DFT results

compound & space group & case & theory & result \\
\hline
Be3ZnSe4 & P-43m & Bi substituting for Se, 1 in 32 & MS0 & net spin magnetic moment per cell 0.997 μ_B; maximum atom-resolved spin moment 0.266 μ_B \\
stibnite antimony trisulfide & - & point defect Cu_Sb (5-fold site), 1 out of 16 & DFT (LDA) & net spin magnetic moment per cell 0.000 μ_B; maximum atom-resolved spin moment 0.000 μ_B \\
Pb3Hf2TiO9 & P3m1 & vanadium-for-hafnium substitution (site 1 of 2), 1 out of 4 & PBEsol+SOC & net spin magnetic moment per cell 0.999 μ_B; maximum atom-resolved spin moment 0.898 μ_B; maximum magnitude of the site-projected orbital moment 0.012 μ_B \\
Ba2CrO3F & P4/nmm & point defect V_Ba[0] (next to 9 O), 28 atoms/cell & LDA+U & net spin magnetic moment per cell 10 μ_B; maximum atom-resolved spin moment 2.824 μ_B \\